First-principles data

When Ag1 Al4 Co3 (P4/mmm, No. 123) is calculated with optB88-vdW, the E$_{form}$ is -0.47 eV/atom.
When Co1 Ga2 Sr1 Zn1 (P4/mmm, No. 123) is calculated with TM, the E$_{form}$ is -0.26 eV/atom.
We ran r2SCAN on As4 Ti1 Zr3 (P3m1, No. 156) and found that its E$_{form}$ is -1.27 eV/atom.
We ran rev-vdW-DF2 on NbMo2S3Se3 (P3m1) and found that its E$_{form}$ is -0.90 eV/atom.